Calculations on Ga vacancy in CdGa4As4Se [R3m] (site 3a at 0 0 0.2, in the growth that favours it most) with r2SCAN with HSE06 band edges (remark: further charges may be stable) yield a midgap formation energy of 2.60 eV.
Calculations on a Te monovacancy in ordered Mg0.2Cd0.8Te [No. 160] (under growth conditions most conducive to the defect, on the 3a site at (0, 0, 0.55)) with r2SCAN+rVV10 with HSE06 band edges (remark: further charges may be stable) yield a midgap formation energy of 1.67 eV.
Calculations on a Li interstitial defect in 2H-AgCoO2 [No. 194] (growth conditions giving the lowest defect formation energy) with r2SCAN with HSE06 band edges yield a midgap formation energy of 2.27 eV.
Calculations on Li on the Sr site in SrCa3Hf4O12 [No. 6] (growth conditions giving the lowest defect formation energy) with r2SCAN with HSE06 band edges (remark: further charges may be stable) yield a midgap formation energy of -0.20 eV.
With r2SCAN+rVV10 with HSE06 band edges, we obtain for C on the P site in AgIn3P2Se2 [No. 115] (growth conditions giving the lowest defect formation energy) a midgap formation energy of 2.91 eV.
With r2SCAN+rVV10 with HSE06 band edges, we obtain for a Cl-on-Si antisite in Tb2SiCl2 [No. 164] (growth conditions giving the lowest defect formation energy) (remark: further charges may be stable; Its formation energy is below zero at every Fermi level, so either the crystal takes up this defect in bulk, or a competing phase that would limit it isn't listed) a midgap formation energy of -0.62 eV.
Calculations on interstitial Ge in zinc-blende GeSi [F-43m] (in the growth that favours it most) with r2SCAN with HSE06 band edges yield a midgap formation energy of 3.83 eV.
Calculations on an In monovacancy in rhombohedral InSe (under growth conditions most conducive to the defect, on the 3a site at (0, 0, 0)) with r2SCAN+rVV10 with HSE06 band edges (remark: further charges may be stable) yield a midgap formation energy of 1.68 eV.
With r2SCAN+rVV10 with HSE06 band edges, we obtain for Mg on the Al site in AlICl6 [No. 4] (host decomposition products as atomic reservoirs) a midgap formation energy of 0.69 eV.
With r2SCAN with HSE06 band edges, we obtain for Ge on Al's site in MgTiIrAl [F-43m] (in the growth that favours it most) a midgap formation energy of 1.19 eV.
With r2SCAN with HSE06 band edges, we obtain for a P monovacancy in CuPt-type In0.5Ga0.5P (under growth conditions most conducive to the defect, on the 3a site at (0, 0, 0.62)) a midgap formation energy of 1.53 eV.
Calculations on Sb on the Ge site in kesterite-type Cu2ZnGeS4 (growth conditions giving the lowest defect formation energy) with r2SCAN with HSE06 band edges yield a midgap formation energy of 1.28 eV.
Calculations on a Si-on-Ge antisite in Ge2SiO6 [No. 15] (growth conditions giving the lowest defect formation energy) with r2SCAN with HSE06 band edges (remark: Its formation energy is below zero at every Fermi level, so either the crystal takes up this defect in bulk, or a competing phase that would limit it isn't listed) yield a midgap formation energy of -0.37 eV.
Calculations on a native O interstitial in gamma-WO3 (growth conditions giving the lowest defect formation energy) with r2SCAN with HSE06 band edges (remark: further charges may be stable) yield a midgap formation energy of 2.47 eV.
With r2SCAN with HSE06 band edges, we obtain for an In-on-Sr antisite in brownmillerite-type Sr2In2O5 (growth conditions giving the lowest defect formation energy) a midgap formation energy of 0.60 eV.
With r2SCAN with HSE06 band edges, we obtain for Te on Sb's site in MgAgSb [I-4c2] (in the growth that favours it most) (remark: further charges may be stable) a midgap formation energy of 0.92 eV.